Computed values

* monoclinic IK5O6 (#12): DFT-r2SCAN iodine electric field gradient (Vzz) -1.46 ×10²¹ V/m², EFG asymmetry parameter η at the I site 0.20, abs(CQ) for I 24.3 MHz, highest nuclear quadrupole resonance frequency of iodine 7.25 MHz